Compound  Space group  Functional  RI (λ = 589 nm, ⊥ ab plane)  Refractive index n along [010] at λ = 589 nm  n (E ∥ a, λ = 589 nm)
Rb2LaNpS4  P2/m  r2SCAN+rVV10 shifted to the HSE06 gap  2.20  2.54  2.86